Calculated properties

(010)-oriented orthorhombic Rb2LiVS4 surface (No. 70), 16.3 Å film by DFT-PBEsol => ionization potential 5.13 eV
monoclinic WMoVSe6 (No. 8), atomically thin sheet, 1 layer by r2SCAN+D3(BJ) => ionization potential 5.51 eV
(11-20)-oriented rhombohedral Ga5N2PAs2 surface (No. 160), 5.5 Å film by DFT-PBEsol (remark: doubtful: the cell's symmetry or starting geometry may have kept it from a lower structure) => ionization potential 5.09 eV
monoclinic Mo2SeTe3 (No. 12), atomically thin sheet, 2 layers by rev-vdW-DF2 => ionization potential 5.27 eV
(110)-oriented monoclinic Sc2Zr2O7 surface (No. 12), 5.3 Å film by DFT-r2SCAN => ionization potential 6.94 eV
Ag2InGaTe4 (I-42m), (100) surface, 9.4 Å film by DFT-HSE06 => ionization potential 5.10 eV
CdSnSb2, (110) film, about 14 Å thick, with As for the outermost Sb by HSEsol => ionization potential 4.96 eV
orthorhombic CoAsS (cobalt arsenic sulfide) (No. 29), (010) surface, 5.5 Å film by DFT-PBEsol => ionization potential 4.69 eV
(100)-oriented monoclinic MgSbSe2I surface (No. 12), 6.6 Å film by DFT-PBEsol => ionization potential 5.42 eV
(100)-oriented tetragonal SrScIn surface (No. 129), 4.9 Å film by r2SCAN+SOC => ionization potential 2.49 eV
(101)-oriented tetragonal VMoTaO6 surface (No. 113), 8.3 Å film by HSE12 => ionization potential 5.47 eV
Bi3SbS6, (110) film, about 8 Å thick (on the ordered crystal's own axes) by HSEsol => ionization potential 5.55 eV
(11-20)-oriented trigonal SrSn2Te3 surface (No. 164), 6.8 Å film by DFT-HSE06 => ionization potential 4.26 eV
(010)-oriented orthorhombic RaAg2SnSe4 surface (No. 23), 11.3 Å film by BEEF-vdW => ionization potential 5.58 eV
(010)-oriented monoclinic Ca2O2Cl3 surface (No. 12), 8.0 Å film by DFT-PBEsol => ionization potential 6.17 eV
(010)-oriented monoclinic CaAuBiSe3 surface (No. 11), 4.0 Å film by DFT-r2SCAN => ionization potential 5.45 eV